Co4Pt3 (I4/mmm, #139) / DFT (PBEsol) / ΔEf: -0.04 eV per atom
Ti4RuAg (P4/mmm, #123) / r2SCAN meta-GGA / ΔEf: -0.31 eV per atom
Sc4ZrRh5 (P4/mmm, #123) / BEEF-vdW (remark: doubtful: it includes the strain energy of another functional's geometry) / ΔEf: -0.97 eV per atom
HfTa5Ag2 (P-4m2, #115) / PET-OMAD-S (machine-learned potential) / ΔEf: 0.21 eV per atom
Sn3PtS8 (P-3m1, #164) / rVV10 / ΔEf: -0.51 eV per atom
GdSI (Pmmn, #59) / HSE06+D3(BJ) (remark: doubtful: it includes the strain energy of another functional's geometry) / ΔEf: -2.19 eV per atom
YGaN2 (P3121, #152) / vdW-DF (remark: doubtful: it includes the strain energy of another functional's geometry) / ΔEf: -1.11 eV per atom
KAu3Sn3 (Pmmn, #59) / DFT-LDA / ΔEf: -0.27 eV per atom